## Ge3 Lu3 Ni2 (Cmcm, no. 63)
r2SCAN meta-GGA results
colour CIELAB (L*): 73
colour CIELAB (a*): 3
colour CIELAB (b*): 2
colour CIELAB (C*): 3